| crystal | space group | case | functional | result |
|---|---|---|---|---|
| BiSbS₃ | R3m | lattice fixed to that of BiSbSe₃ | PBE+D3 | theoretical direct gap E_g,dir 0.555 eV |
| PbGeO₂ | Pnma | lattice fixed to that of CdGeO₂ | rev-vdW-DF2 | hole effective mass (harmonic mean over directions) 0.585 m₀ |
| Ti₄Si₃Ge | Pmmm | - | DFT-PBEsol | formation energy from the elements -0.59 eV per atom |
| Sn2Mo2SSe7 | P3m1 | - | PBE+D3(BJ) | crystal density 6.425 g cm⁻³; average nearest-neighbor distance 2.622 angstrom; lattice parameter along the a axis 3.487 angstrom; lattice parameter c 24.89 angstrom; average nearest-neighbor distance at the 6-coordinate Sn site 2.699 angstrom |